Relaxed structures from a DFT study of a neutral Te atom on Si's site in H-covered Si(001)-2×1, strained by +1.5% in its plane

They can include metastable forms and reference structures, such as a clean host or a free molecule. Learned potentials proposed many of the starting structures, and made any amorphous part.

A slab (H48Si223Te), relaxed in r2SCAN+rVV10 with the first 64 atoms held:
272
Lattice="15.6054 0 0 0 15.6054 0 0 0 32.5" pbc="T T F"
H 1.144 1.951 6
H 2.758 1.951 6
H 5.045 1.951 6
H 6.659 1.951 6
H 8.946 1.951 6
H 10.56 1.951 6
H 12.848 1.951 6
H 14.462 1.951 6
H 1.144 5.852 6
H 2.758 5.852 6
H 5.045 5.852 6
H 6.659 5.852 6
H 8.946 5.852 6
H 10.56 5.852 6
H 12.848 5.852 6
H 14.462 5.852 6
H 1.144 9.753 6
H 2.758 9.753 6
H 5.045 9.753 6
H 6.659 9.753 6
H 8.946 9.753 6
H 10.56 9.753 6
H 12.848 9.753 6
H 14.462 9.753 6
H 1.144 13.655 6
H 2.758 13.655 6
H 5.045 13.655 6
H 6.659 13.655 6
H 8.946 13.655 6
H 10.56 13.655 6
H 12.848 13.655 6
H 14.462 13.655 6
Si 0 1.951 6.955
Si 3.901 1.951 6.955
Si 7.803 1.951 6.955
Si 11.704 1.951 6.955
Si 0 5.852 6.955
Si 3.901 5.852 6.955
Si 7.803 5.852 6.955
Si 11.704 5.852 6.955
Si 0 9.753 6.955
Si 3.901 9.753 6.955
Si 7.803 9.753 6.955
Si 11.704 9.753 6.955
Si 0 13.655 6.955
Si 3.901 13.655 6.955
Si 7.803 13.655 6.955
Si 11.704 13.655 6.955
Si 0 0 8.3
Si 3.901 0 8.3
Si 7.803 0 8.3
Si 11.704 0 8.3
Si 0 3.901 8.3
Si 3.901 3.901 8.3
Si 7.803 3.901 8.3
Si 11.704 3.901 8.3
Si 0 7.803 8.3
Si 3.901 7.803 8.3
Si 7.803 7.803 8.3
Si 11.704 7.803 8.3
Si 0 11.704 8.3
Si 3.901 11.704 8.3
Si 7.803 11.704 8.3
Si 11.704 11.704 8.3
Si 1.951 0.003 9.638
Si 5.852 0.001 9.646
Si 9.753 0.001 9.639
Si 13.655 0.001 9.646
Si 1.951 3.902 9.639
Si 5.852 3.902 9.646
Si 9.753 3.902 9.64
Si 13.655 3.902 9.646
Si 1.951 7.802 9.639
Si 5.852 7.802 9.646
Si 9.753 7.802 9.64
Si 13.655 7.802 9.646
Si 1.951 11.701 9.638
Si 5.852 11.703 9.646
Si 9.753 11.703 9.639
Si 13.655 11.703 9.646
Si 1.951 1.954 10.981
Si 5.852 1.952 10.992
Si 9.753 1.952 10.981
Si 13.655 1.952 10.992
Si 1.951 5.852 10.98
Si 5.852 5.852 10.993
Si 9.753 5.852 10.981
Si 13.655 5.852 10.993
Si 1.951 9.75 10.981
Si 5.852 9.752 10.992
Si 9.753 9.752 10.981
Si 13.655 9.752 10.992
Si 1.951 13.655 10.971
Si 5.852 13.655 10.99
Si 9.753 13.655 10.978
Si 13.655 13.655 10.99
Si 0.007 1.953 12.33
Si 3.894 1.954 12.33
Si 7.81 1.952 12.33
Si 11.697 1.952 12.33
Si 0.007 5.852 12.33
Si 3.894 5.852 12.33
Si 7.809 5.852 12.331
Si 11.697 5.852 12.331
Si 0.007 9.75 12.33
Si 3.894 9.751 12.33
Si 7.81 9.752 12.33
Si 11.697 9.752 12.33
Si 0.011 13.654 12.321
Si 3.89 13.655 12.321
Si 7.81 13.654 12.326
Si 11.697 13.655 12.326
Si 7.813 -0.001 13.671
Si 11.694 -0.001 13.67
Si 0.009 3.904 13.677
Si 3.892 3.904 13.677
Si 7.813 3.902 13.676
Si 11.694 3.903 13.676
Si 0.01 7.799 13.677
Si 3.892 7.8 13.677
Si 7.813 7.801 13.676
Si 11.694 7.802 13.676
Si 0.015 11.706 13.665
Si 3.887 11.707 13.665
Si 7.813 11.705 13.671
Si 11.694 11.705 13.671
Si 0.014 15.603 13.665
Si 3.887 15.604 13.665
Si 1.95 0 15.036
Si 9.753 -0.001 15.036
Si 1.951 3.903 15.042
Si 5.853 3.903 14.998
Si 9.753 3.9 15.041
Si 13.653 3.903 14.998
Si 1.95 7.801 15.042
Si 5.854 7.801 14.998
Si 9.753 7.804 15.041
Si 13.653 7.801 14.998
Si 1.951 11.704 15.036
Si 5.846 11.71 14.981
Si 9.753 11.705 15.036
Si 13.661 11.71 14.981
Si 5.846 15.599 14.981
Si 13.661 15.599 14.981
Si 5.841 1.94 16.314
Si 13.666 1.94 16.314
Si 5.857 5.852 16.34
Si 13.65 5.852 16.34
Si 5.84 9.764 16.314
Si 13.665 9.764 16.314
Si 5.848 13.655 16.32
Si 13.658 13.654 16.32
Si 9.754 1.949 16.391
Si 1.951 1.951 16.392
Si 1.951 5.852 16.398
Si 9.753 5.852 16.395
Si 1.951 9.753 16.392
Si 9.753 9.755 16.391
Si 1.951 13.655 16.388
Si 9.753 13.655 16.393
Si 3.935 1.947 17.698
Si 7.76 1.931 17.683
Si 11.747 1.932 17.684
Si 15.572 1.945 17.698
Si 3.939 5.852 17.707
Si 7.776 5.852 17.715
Si 11.73 5.852 17.715
Si 15.568 5.852 17.707
Si 3.934 9.759 17.698
Si 7.759 9.772 17.684
Si 11.747 9.773 17.683
Si 15.571 9.757 17.698
Si 3.936 13.654 17.696
Si 7.761 13.655 17.695
Si 11.746 13.655 17.695
Si 15.571 13.655 17.696
Si 3.95 3.898 19.043
Si 7.726 3.873 19.019
Si 11.782 3.874 19.018
Si 15.557 3.897 19.043
Si 3.95 7.807 19.043
Si 7.725 7.83 19.018
Si 11.781 7.831 19.019
Si 15.557 7.806 19.043
Si 3.95 11.707 19.041
Si 7.751 11.711 19.042
Si 11.756 11.711 19.042
Si 15.558 11.707 19.041
Si 3.949 15.602 19.041
Si 7.75 15.598 19.042
Si 11.756 15.598 19.042
Si 15.557 15.602 19.041
Si 9.754 3.555 20.126
Si 9.752 8.15 20.125
Si 1.951 3.894 20.278
Si 1.95 7.81 20.278
Si 1.951 11.707 20.277
Si 9.753 11.752 20.269
Si 1.95 15.602 20.277
Si 9.753 15.557 20.269
Si 5.85 3.889 20.491
Si 13.656 3.89 20.491
Si 5.851 7.814 20.491
Si 13.656 7.815 20.491
Si 5.849 11.714 20.484
Si 13.657 11.715 20.484
Si 5.85 15.595 20.484
Si 13.657 15.595 20.484
Te 9.753 5.852 21.461
Si 9.754 1.831 21.609
Si 1.951 1.945 21.579
Si 1.951 5.852 21.568
Si 1.951 9.759 21.578
Si 9.753 9.873 21.609
Si 1.951 13.655 21.582
Si 9.753 13.655 21.581
Si 5.848 1.936 21.869
Si 13.658 1.937 21.869
Si 5.825 5.851 21.851
Si 13.682 5.852 21.851
Si 5.848 9.767 21.869
Si 13.658 9.768 21.869
Si 5.852 13.654 21.875
Si 13.654 13.655 21.875
Si 0.124 1.944 23.076
Si 3.777 1.945 23.077
Si 7.921 1.917 23.072
Si 11.586 1.917 23.073
Si 0.135 5.852 23.079
Si 3.766 5.852 23.079
Si 0.125 9.76 23.076
Si 3.777 9.76 23.076
Si 7.921 9.787 23.073
Si 11.585 9.787 23.072
Si 0.123 13.655 23.078
Si 3.779 13.655 23.078
Si 7.927 13.655 23.075
Si 11.58 13.655 23.075
Si 7.8 5.852 23.212
Si 11.707 5.852 23.212
Si 0.744 3.895 24.271
Si 3.157 3.896 24.271
Si 8.553 3.857 24.251
Si 10.954 3.857 24.251
Si 0.744 7.808 24.271
Si 3.157 7.809 24.271
Si 8.553 7.847 24.251
Si 10.953 7.847 24.251
Si 0.745 11.707 24.277
Si 3.157 11.707 24.277
Si 8.548 11.72 24.28
Si 10.957 11.72 24.28
Si 0.745 15.602 24.277
Si 3.156 15.603 24.277
Si 8.549 15.589 24.28
Si 10.958 15.589 24.28
H 0.227 0.001 25.678
H 3.673 0.001 25.679
H 0.229 3.904 25.673
H 3.673 3.904 25.673
H 8.043 3.863 25.655
H 11.465 3.863 25.655
H 0.229 7.8 25.673
H 3.672 7.8 25.673
H 8.042 7.841 25.655
H 11.464 7.841 25.655
H 0.228 11.703 25.678
H 3.675 11.703 25.678
H 8.027 11.712 25.68
H 11.479 11.712 25.679
H 8.027 15.598 25.679
H 11.48 15.597 25.68

A slab (H48Si223Te), relaxed in r2SCAN+rVV10 with the first 64 atoms held:
272
Lattice="15.6054 0 0 0 15.6054 0 0 0 32.5" pbc="T T F"
H 1.144 1.951 6
H 2.758 1.951 6
H 5.045 1.951 6
H 6.659 1.951 6
H 8.946 1.951 6
H 10.56 1.951 6
H 12.848 1.951 6
H 14.462 1.951 6
H 1.144 5.852 6
H 2.758 5.852 6
H 5.045 5.852 6
H 6.659 5.852 6
H 8.946 5.852 6
H 10.56 5.852 6
H 12.848 5.852 6
H 14.462 5.852 6
H 1.144 9.753 6
H 2.758 9.753 6
H 5.045 9.753 6
H 6.659 9.753 6
H 8.946 9.753 6
H 10.56 9.753 6
H 12.848 9.753 6
H 14.462 9.753 6
H 1.144 13.655 6
H 2.758 13.655 6
H 5.045 13.655 6
H 6.659 13.655 6
H 8.946 13.655 6
H 10.56 13.655 6
H 12.848 13.655 6
H 14.462 13.655 6
Si 0 1.951 6.955
Si 3.901 1.951 6.955
Si 7.803 1.951 6.955
Si 11.704 1.951 6.955
Si 0 5.852 6.955
Si 3.901 5.852 6.955
Si 7.803 5.852 6.955
Si 11.704 5.852 6.955
Si 0 9.753 6.955
Si 3.901 9.753 6.955
Si 7.803 9.753 6.955
Si 11.704 9.753 6.955
Si 0 13.655 6.955
Si 3.901 13.655 6.955
Si 7.803 13.655 6.955
Si 11.704 13.655 6.955
Si 0 0 8.3
Si 3.901 0 8.3
Si 7.803 0 8.3
Si 11.704 0 8.3
Si 0 3.901 8.3
Si 3.901 3.901 8.3
Si 7.803 3.901 8.3
Si 11.704 3.901 8.3
Si 0 7.803 8.3
Si 3.901 7.803 8.3
Si 7.803 7.803 8.3
Si 11.704 7.803 8.3
Si 0 11.704 8.3
Si 3.901 11.704 8.3
Si 7.803 11.704 8.3
Si 11.704 11.704 8.3
Si 1.951 0.001 9.638
Si 5.852 0 9.646
Si 9.753 0 9.639
Si 13.655 0 9.646
Si 1.951 3.901 9.639
Si 5.852 3.901 9.646
Si 9.753 3.901 9.639
Si 13.655 3.901 9.646
Si 1.951 7.803 9.639
Si 5.852 7.803 9.646
Si 9.753 7.803 9.639
Si 13.655 7.803 9.646
Si 1.951 11.703 9.638
Si 5.852 11.704 9.646
Si 9.753 11.704 9.639
Si 13.655 11.704 9.646
Si 1.952 1.951 10.98
Si 5.851 1.951 10.992
Si 9.752 1.951 10.98
Si 13.655 1.951 10.993
Si 1.952 5.852 10.979
Si 5.851 5.852 10.992
Si 9.752 5.852 10.98
Si 13.655 5.852 10.992
Si 1.952 9.753 10.98
Si 5.851 9.753 10.992
Si 9.752 9.753 10.98
Si 13.656 9.754 10.993
Si 1.953 13.654 10.976
Si 5.851 13.655 10.992
Si 9.751 13.655 10.979
Si 13.657 13.655 10.992
Si 0.009 1.95 12.33
Si 11.696 1.95 12.328
Si 3.894 1.951 12.331
Si 7.808 1.95 12.33
Si 0.009 5.852 12.329
Si 3.894 5.852 12.331
Si 7.808 5.852 12.33
Si 11.696 5.852 12.328
Si 0.009 9.754 12.33
Si 3.894 9.753 12.331
Si 7.808 9.754 12.33
Si 11.696 9.755 12.328
Si 0.013 13.654 12.325
Si 3.893 13.655 12.329
Si 7.808 13.655 12.329
Si 11.696 13.655 12.326
Si 3.889 -0.001 13.674
Si 7.809 -0.001 13.674
Si 0.015 3.901 13.673
Si 3.89 3.902 13.676
Si 7.809 3.901 13.673
Si 11.693 3.901 13.671
Si 0.015 7.802 13.673
Si 3.89 7.802 13.676
Si 7.809 7.803 13.673
Si 11.693 7.803 13.671
Si 0.017 11.706 13.671
Si 3.889 11.705 13.674
Si 7.809 11.704 13.674
Si 11.692 11.707 13.671
Si 0.017 15.603 13.671
Si 11.692 15.603 13.671
Si 1.953 0.002 15.047
Si 1.952 3.902 15.046
Si 5.85 3.902 14.998
Si 9.751 3.899 15.037
Si 13.657 3.899 14.987
Si 1.952 7.802 15.046
Si 5.85 7.802 14.998
Si 9.751 7.805 15.037
Si 13.657 7.805 14.987
Si 1.953 11.702 15.047
Si 5.848 11.706 14.996
Si 9.751 11.707 15.038
Si 13.658 11.713 14.983
Si 5.848 15.604 14.996
Si 9.751 15.602 15.038
Si 13.659 15.597 14.983
Si 5.841 1.949 16.329
Si 13.665 1.94 16.31
Si 5.846 5.852 16.336
Si 13.664 5.852 16.317
Si 5.841 9.755 16.329
Si 13.665 9.764 16.31
Si 5.846 13.655 16.332
Si 13.653 13.655 16.328
Si 9.749 1.948 16.39
Si 1.957 1.954 16.404
Si 1.957 5.852 16.402
Si 9.748 5.852 16.387
Si 1.957 9.75 16.403
Si 9.749 9.756 16.39
Si 1.95 13.655 16.399
Si 9.747 13.655 16.397
Si 7.759 1.94 17.7
Si 11.749 1.93 17.678
Si 15.568 1.946 17.702
Si 3.939 1.962 17.726
Si 3.939 5.852 17.725
Si 7.768 5.852 17.708
Si 11.742 5.852 17.682
Si 15.571 5.852 17.705
Si 3.939 9.743 17.726
Si 7.759 9.764 17.7
Si 11.749 9.774 17.678
Si 15.568 9.758 17.702
Si 3.933 13.655 17.714
Si 7.76 13.655 17.71
Si 11.734 13.655 17.704
Si 15.567 13.654 17.707
Si 7.716 3.893 19.043
Si 11.802 3.887 19.002
Si 15.561 3.898 19.044
Si 7.716 7.811 19.044
Si 11.802 7.817 19.003
Si 15.561 7.806 19.044
Si 11.748 11.706 19.05
Si 3.947 0.002 19.057
Si 7.739 -0.001 19.057
Si 15.551 -0.001 19.051
Si 3.969 3.912 19.084
Si 3.969 7.792 19.084
Si 3.947 11.702 19.057
Si 7.74 11.706 19.057
Si 15.552 11.704 19.051
Si 11.748 15.604 19.05
Si 9.78 3.744 20.147
Si 9.78 7.959 20.148
Si 1.944 0.002 20.292
Si 1.946 3.903 20.292
Si 1.946 7.802 20.292
Si 1.945 11.702 20.292
Si 9.744 11.711 20.286
Si 9.743 15.598 20.286
Si 5.842 0.006 20.511
Si 13.661 3.89 20.496
Si 13.661 7.814 20.496
Si 5.842 11.698 20.511
Si 13.647 11.707 20.495
Si 13.647 15.603 20.495
Si 5.863 3.941 20.563
Si 5.863 7.764 20.563
Si 9.734 1.927 21.613
Si 1.942 1.953 21.596
Si 1.904 5.852 21.591
Te 9.564 5.852 21.619
Si 1.942 9.751 21.596
Si 9.734 9.777 21.613
Si 1.943 13.655 21.591
Si 9.742 13.655 21.596
Si 13.642 1.945 21.884
Si 5.844 1.958 21.897
Si 13.646 5.852 21.866
Si 5.844 9.747 21.897
Si 13.642 9.76 21.884
Si 5.843 13.655 21.887
Si 13.644 13.655 21.883
Si 5.875 5.852 22.039
Si 0.109 1.949 23.086
Si 3.763 1.961 23.101
Si 7.91 1.993 23.112
Si 11.567 1.966 23.094
Si 0.091 5.852 23.095
Si 3.729 5.852 23.073
Si 3.763 9.743 23.101
Si 7.909 9.712 23.112
Si 11.567 9.74 23.094
Si 0.109 9.755 23.086
Si 0.113 13.655 23.086
Si 3.767 13.655 23.092
Si 7.915 13.655 23.093
Si 11.571 13.655 23.091
Si 11.633 5.852 23.167
Si 7.039 5.853 24.168
Si 0.731 -0.001 24.285
Si 3.144 0.003 24.287
Si 8.531 0.015 24.274
Si 10.942 0.007 24.283
Si 0.717 3.897 24.288
Si 3.129 3.915 24.294
Si 10.889 3.897 24.295
Si 0.717 7.807 24.288
Si 3.13 7.789 24.294
Si 10.889 7.808 24.295
Si 0.731 11.704 24.285
Si 3.144 11.701 24.287
Si 8.53 11.69 24.275
Si 10.942 11.699 24.283
Si 8.455 3.91 24.426
Si 8.455 7.795 24.425
H 8.022 0.014 25.678
H 11.461 0.011 25.683
H 0.183 3.893 25.682
H 3.632 3.916 25.698
H 11.48 3.931 25.668
H 0.183 7.811 25.683
H 3.633 7.788 25.698
H 11.48 7.774 25.667
H 0.21 11.706 25.684
H 3.654 11.707 25.691
H 8.021 11.69 25.678
H 11.46 11.693 25.683
H 0.21 15.604 25.684
H 3.654 15.603 25.691
H 8.259 3.474 25.845
H 8.259 8.231 25.844

A slab (H48Si223Te), relaxed in r2SCAN+rVV10 with the first 64 atoms held:
272
Lattice="15.6054 0 0 0 15.6054 0 0 0 32.5" pbc="T T F"
H 1.144 1.951 6
H 2.758 1.951 6
H 5.045 1.951 6
H 6.659 1.951 6
H 8.946 1.951 6
H 10.56 1.951 6
H 12.848 1.951 6
H 14.462 1.951 6
H 1.144 5.852 6
H 2.758 5.852 6
H 5.045 5.852 6
H 6.659 5.852 6
H 8.946 5.852 6
H 10.56 5.852 6
H 12.848 5.852 6
H 14.462 5.852 6
H 1.144 9.753 6
H 2.758 9.753 6
H 5.045 9.753 6
H 6.659 9.753 6
H 8.946 9.753 6
H 10.56 9.753 6
H 12.848 9.753 6
H 14.462 9.753 6
H 1.144 13.655 6
H 2.758 13.655 6
H 5.045 13.655 6
H 6.659 13.655 6
H 8.946 13.655 6
H 10.56 13.655 6
H 12.848 13.655 6
H 14.462 13.655 6
Si 0 1.951 6.955
Si 3.901 1.951 6.955
Si 7.803 1.951 6.955
Si 11.704 1.951 6.955
Si 0 5.852 6.955
Si 3.901 5.852 6.955
Si 7.803 5.852 6.955
Si 11.704 5.852 6.955
Si 0 9.753 6.955
Si 3.901 9.753 6.955
Si 7.803 9.753 6.955
Si 11.704 9.753 6.955
Si 0 13.655 6.955
Si 3.901 13.655 6.955
Si 7.803 13.655 6.955
Si 11.704 13.655 6.955
Si 0 0 8.3
Si 3.901 0 8.3
Si 7.803 0 8.3
Si 11.704 0 8.3
Si 0 3.901 8.3
Si 3.901 3.901 8.3
Si 7.803 3.901 8.3
Si 11.704 3.901 8.3
Si 0 7.803 8.3
Si 3.901 7.803 8.3
Si 7.803 7.803 8.3
Si 11.704 7.803 8.3
Si 0 11.704 8.3
Si 3.901 11.704 8.3
Si 7.803 11.704 8.3
Si 11.704 11.704 8.3
Si 1.951 0 9.639
Si 5.852 0 9.644
Si 9.753 0 9.639
Si 13.655 0.001 9.639
Si 1.951 3.901 9.64
Si 5.852 3.9 9.646
Si 9.753 3.901 9.64
Si 13.655 3.901 9.645
Si 1.951 7.803 9.64
Si 5.852 7.803 9.647
Si 9.753 7.803 9.64
Si 13.655 7.803 9.645
Si 1.951 11.705 9.64
Si 5.852 11.705 9.646
Si 9.754 11.704 9.64
Si 13.655 11.705 9.645
Si 1.951 1.95 10.981
Si 5.852 1.949 10.992
Si 9.754 1.95 10.981
Si 13.655 1.946 10.986
Si 1.95 5.851 10.981
Si 5.852 5.851 10.992
Si 9.753 5.851 10.981
Si 13.655 5.852 10.992
Si 1.951 9.754 10.981
Si 5.852 9.754 10.992
Si 9.754 9.754 10.981
Si 13.655 9.753 10.991
Si 1.95 13.656 10.981
Si 5.852 13.656 10.992
Si 9.753 13.656 10.981
Si 13.654 13.66 10.984
Si 0.003 1.946 12.325
Si 3.895 1.949 12.33
Si 7.81 1.948 12.33
Si 11.701 1.947 12.325
Si 3.895 5.85 12.331
Si 7.809 5.849 12.331
Si 0.006 5.85 12.33
Si 11.698 5.851 12.33
Si 0.006 9.754 12.33
Si 3.895 9.755 12.331
Si 7.809 9.755 12.33
Si 11.698 9.755 12.33
Si 0.002 13.659 12.324
Si 3.894 13.657 12.33
Si 7.809 13.657 12.33
Si 11.701 13.66 12.324
Si 0.01 -0.001 13.675
Si 3.893 0 13.677
Si 7.812 -0.001 13.677
Si 11.694 0.001 13.675
Si 0.004 3.894 13.666
Si 3.89 3.898 13.673
Si 7.815 3.898 13.673
Si 11.7 3.895 13.666
Si 0.011 7.802 13.675
Si 3.89 7.803 13.671
Si 7.814 7.802 13.671
Si 11.694 7.803 13.675
Si 0.003 11.711 13.664
Si 3.889 11.707 13.672
Si 7.815 11.707 13.672
Si 11.701 11.712 13.665
Si 1.952 0 15.043
Si 5.852 0 15
Si 9.752 0 15.043
Si 13.655 0 14.997
Si 1.941 3.887 15.028
Si 5.852 3.895 14.995
Si 9.763 3.886 15.029
Si 13.655 3.899 14.996
Si 1.953 7.802 15.042
Si 5.852 7.802 14.99
Si 9.751 7.802 15.042
Si 13.655 7.802 14.998
Si 1.939 11.72 15.025
Si 5.852 11.71 14.993
Si 9.764 11.718 15.026
Si 13.655 11.704 14.996
Si 5.852 1.95 16.337
Si 13.655 1.951 16.332
Si 5.853 5.847 16.32
Si 13.655 5.849 16.333
Si 5.852 9.758 16.317
Si 13.654 9.754 16.333
Si 5.852 13.655 16.335
Si 13.655 13.653 16.331
Si 1.952 1.948 16.397
Si 9.752 1.947 16.397
Si 1.938 5.84 16.377
Si 9.767 5.84 16.378
Si 1.936 9.767 16.374
Si 9.767 9.766 16.374
Si 1.952 13.657 16.395
Si 9.752 13.656 16.395
Si 3.938 1.945 17.714
Si 7.767 1.946 17.714
Si 11.737 1.949 17.708
Si 15.572 1.95 17.707
Si 3.923 5.812 17.67
Si 7.782 5.813 17.67
Si 11.738 5.848 17.711
Si 15.573 5.85 17.711
Si 3.92 9.795 17.664
Si 7.782 9.795 17.666
Si 11.736 9.752 17.71
Si 15.572 9.753 17.71
Si 3.937 13.66 17.712
Si 7.767 13.661 17.713
Si 11.737 13.652 17.706
Si 15.573 13.653 17.707
Si 3.697 7.807 18.851
Si 8.004 7.806 18.855
Si 15.56 -0.001 19.047
Si 11.75 15.603 19.047
Si 3.954 -0.001 19.063
Si 7.751 -0.001 19.063
Si 3.956 3.895 19.06
Si 7.747 3.895 19.059
Si 11.752 3.899 19.054
Si 15.557 3.9 19.053
Si 11.768 7.799 19.055
Si 15.541 7.801 19.055
Si 3.955 11.71 19.055
Si 7.751 11.71 19.057
Si 11.754 11.702 19.051
Si 15.557 11.703 19.052
Si 1.95 -0.001 20.292
Si 1.952 3.898 20.293
Si 9.752 3.897 20.293
Si 1.907 7.8 20.316
Si 9.797 7.798 20.317
Si 1.952 11.704 20.291
Si 9.754 11.703 20.292
Si 9.754 15.603 20.292
Si 5.852 3.855 20.514
Si 13.655 3.899 20.497
Te 5.851 7.79 20.536
Si 13.655 7.8 20.497
Si 5.852 11.743 20.507
Si 13.655 11.701 20.496
Si 5.852 15.603 20.52
Si 13.655 15.602 20.482
Si 1.949 1.948 21.598
Si 9.758 1.947 21.598
Si 1.956 5.841 21.609
Si 9.748 5.84 21.61
Si 1.956 9.759 21.605
Si 9.751 9.758 21.605
Si 1.947 13.653 21.595
Si 9.755 13.652 21.596
Si 5.854 1.938 21.913
Si 13.656 1.941 21.868
Si 13.655 5.851 21.88
Si 13.656 9.749 21.879
Si 5.851 13.66 21.907
Si 13.654 13.657 21.869
Si 5.852 5.556 22.14
Si 5.854 10.012 22.106
Si 0.111 1.941 23.08
Si 7.941 1.949 23.107
Si 11.596 1.94 23.081
Si 3.766 1.951 23.107
Si 0.117 5.846 23.095
Si 11.588 5.845 23.095
Si 0.118 9.753 23.093
Si 11.588 9.753 23.093
Si 7.937 13.648 23.104
Si 0.111 13.657 23.081
Si 3.766 13.65 23.102
Si 11.592 13.656 23.081
Si 3.739 5.817 23.165
Si 7.965 5.814 23.167
Si 3.743 9.777 23.154
Si 7.964 9.775 23.154
Si 0.694 3.883 24.301
Si 3.099 3.868 24.342
Si 8.607 3.865 24.342
Si 11.012 3.882 24.301
Si 0.728 7.8 24.3
Si 3.142 7.8 24.325
Si 8.563 7.798 24.325
Si 10.978 7.799 24.3
Si 0.701 11.713 24.297
Si 3.108 11.728 24.332
Si 8.597 11.726 24.332
Si 11.003 11.713 24.298
Si 0.729 15.602 24.286
Si 3.14 15.602 24.294
Si 8.565 15.6 24.294
Si 10.976 15.601 24.286
H 0.138 3.884 25.688
H 3.614 3.859 25.743
H 8.092 3.856 25.744
H 11.568 3.881 25.688
H 0.193 7.803 25.695
H 3.653 7.806 25.728
H 8.053 7.806 25.728
H 11.512 7.802 25.695
H 0.155 11.714 25.687
H 3.623 11.733 25.733
H 8.082 11.732 25.734
H 11.55 11.713 25.688
H 0.202 15.601 25.684
H 3.652 15.599 25.698
H 8.053 15.6 25.698
H 11.503 15.6 25.684
